Simulation summary

When Y₆MgSi₂S₁₄ (space group P3, No. 143) is calculated with r2SCAN, the field gradient Vzz (Mg) is 0.138 ×10²¹ V/m², the field gradient's asymmetry (Mg) is 0.00, the quadrupole coupling size (Mg) is 0.666 MHz and the highest NQR line (Mg) is 0.200 MHz.
When Ni₅Cu₂Ga₂ (space group C2/m, No. 12) is calculated with r2SCAN, the interband ε2 (0.5 eV) is 83, the interband ε2 (0.75 eV) is 61, the interband ε2 (1 eV) is 47, the interband ε2 (1.25 eV) is 32, the interband ε2 (1.5 eV) is 25 and the interband ε2 (2 eV) is 16.
We ran r2SCAN shifted to the HSE06 gap on Na₂ThTeO₆ (space group R-3, No. 148) and found that its refractive index at 589 nm (across c) is 1.85 and its refractive index at 589 nm (along c) is 1.84.
We ran r2SCAN on AuGaS₂ (space group R-3m, No. 166) and found that its elastic constant (C11) is 108 GPa, its elastic constant (C12) is 40.6 GPa, its elastic constant (C13) is 51.1 GPa, its elastic constant (C33) is 326 GPa, its elastic constant (C44) is 9.3 GPa and its elastic constant (C14) is 9.3 GPa.